Computed values

MnSi3C2N2 in P-4m2 by r²SCAN -> highest magnetic moment on any atom 3.64 Bohr magnetons, saturation magnetic polarisation J_s 0.00 T, magnetic energy difference ΔE = E_other − E_FM (lowest-energy other order) -502 meV per magnetic atom
BeSiN2 in Pmc2_1, no. 26 by Boltzmann equation in r²SCAN -> off-diagonal share of the lattice thermal conductivity at room temperature from r2SCAN Boltzmann transport 0.05 %, ratio of κ_L in the most conductive direction to that in the least conductive at room temperature (Boltzmann transport, r²SCAN) 1.93, lowest directional κ_L at room temperature (r2SCAN, phonon BTE) 142.18 W/(m K), average relative linewidth ⟨Γ/ω⟩ at room temperature from the r2SCAN phonon Boltzmann equation 0.15 %, direction-averaged lattice contribution to the thermal conductivity at room temperature from Boltzmann transport theory at the r2SCAN level 195.57 W/(m K), average lattice thermal conductivity at room temperature for a grain size of 20 nm (r2SCAN) 29.7 W/(m K)